Simulation summary

Task: estimate the r2SCAN meta-GGA result for the (100) facet of Ge2Ta3 (P4/mbm) (6.8 Å film).
Answer: average distance from each atom to its closest neighbor 2.619 angstrom, film thickness (nucleus to nucleus) 5.528 angstrom and minimum nearest-neighbour distance 2.588 angstrom

Task: estimate the r2SCAN meta-GGA result for the (11-20) facet of CuNi2Ru (R3m) (3.8 Å film).
Answer: average distance from each atom to its closest neighbor 2.371 angstrom, film thickness (nucleus to nucleus) 2.427 angstrom and minimum nearest-neighbour distance 2.256 angstrom

Task: estimate the GGA-PBEsol result for a (10-10) film of CdO (about 13 Å thick, with Se for the outermost O).
Answer: average distance from each atom to its closest neighbor 2.212 angstrom, vertical height h between the lowest and highest atoms 12.18 angstrom and nearest-neighbor distance between a substituted site and the rest of the film 2.554 angstrom

Task: estimate the r2SCAN meta-GGA result for the (10-10) facet of MgSnYb (P-62m) (19.5 Å film).
Answer: average distance from each atom to its closest neighbor 3.010 angstrom, film thickness (nucleus to nucleus) 18.56 angstrom and minimum nearest-neighbour distance 2.865 angstrom